Calculations on Ca1 Cu2 Pb2 Sc1 (space group P-3m1) with PET-OMat-S (machine-learned potential) yield a lowest q = 0 optical phonon frequency ν_opt (minus sign if imaginary) of 55.51 cm⁻¹. Calculations on Al2 In3 P5 (space group Imm2) with GFN1-xTB (tight binding) yield a lowest q = 0 optical phonon frequency ν_opt (minus sign if imaginary) of 50.08 cm⁻¹.